First-principles data

Calculations on TaW2Pd (P4/nmm, no. 129) with r²SCAN yield a r2SCAN full-QHA average linear CTE at room temperature of 5.9 10⁻⁶/K, a r²SCAN fraction of the positive part of CTE(300 K) compensated by modes with γ_i < 0 of 0.00 %, a minimum eigenvalue of the thermal expansion tensor at room temperature calculated with r2SCAN of 4.3 10⁻⁶/K and a largest principal thermal expansion coefficient at room temperature calculated with r2SCAN of 8.6 10⁻⁶/K.
Calculations on Hf4In3C2 (P-6m2, no. 187) with r²SCAN yield a r2SCAN full-QHA average linear CTE at room temperature of 7.7 10⁻⁶/K, a r²SCAN fraction of the positive part of CTE(300 K) compensated by modes with γ_i < 0 of 1 %, a minimum eigenvalue of the thermal expansion tensor at room temperature calculated with r2SCAN of 7.2 10⁻⁶/K and a largest principal thermal expansion coefficient at room temperature calculated with r2SCAN of 7.5 10⁻⁶/K.
Calculations on DyPaO4 (I41/amd, no. 141) with r²SCAN yield a r2SCAN full-QHA average linear CTE at room temperature of 9.7 10⁻⁶/K and a r²SCAN fraction of the positive part of CTE(300 K) compensated by modes with γ_i < 0 of 0.00 %.
Calculations on ThB4O8 (C2/c, no. 15) with r²SCAN yield a r2SCAN full-QHA average linear CTE at room temperature of 4.3 10⁻⁶/K and a r²SCAN fraction of the positive part of CTE(300 K) compensated by modes with γ_i < 0 of 0.00 %.
With r²SCAN, we obtain for Ca2YTh3Sb6 (C2/m, no. 12) a r2SCAN full-QHA average linear CTE at room temperature of 10.6 10⁻⁶/K, a r²SCAN fraction of the positive part of CTE(300 K) compensated by modes with γ_i < 0 of 0.00 %, a minimum eigenvalue of the thermal expansion tensor at room temperature calculated with r2SCAN of 9.1 10⁻⁶/K and a largest principal thermal expansion coefficient at room temperature calculated with r2SCAN of 11.9 10⁻⁶/K.